Simulation summary

Compound & Case & Theory & Remark & Result \\
\hline
bare Pt(111) & surface Pt atom (bonded to H and 9 Pt, and to B of the adsorbate; 0.1 Å above the adsorbate-free surface's top heavy atom; one of 2 alike) beside reacted B2H6 (split into B2H3 (on Pt) and 3 × H (on Pt)), coverage 0.94 per nm² & RPBE ΔSCF on r2SCAN+rVV10 geometries & its lab check passed, but had no case like this; other products may be lower & Pt 4f7/2 BE (vs. EF, one-point calibration to experiment) 71.52 eV; Pt 4f7/2 chemical shift referenced to the substrate's own Pt 4f7/2 line 0.45 eV \\
clean GaN(10-10) & Pt atom (in C8H13Pt; bonded to 4 C, and to N and Ga of the surface) of reacted Pt(MeCp)Me3 (split into C8H13Pt (on Ga and N) and CH3 (on Ga)), surface coverage 1.01 nm⁻² & HSE06 ΔSCF on r2SCAN+rVV10 geometries & its lab check passed, but had no case like this; its calibration, in a metal, may not carry over; other products may be lower; less sure for a transition metal in a compound & EB(Pt 4f7/2) (adsorbate-free surface E_vac = 0, calibrated to one experimental line) 77.85 eV \\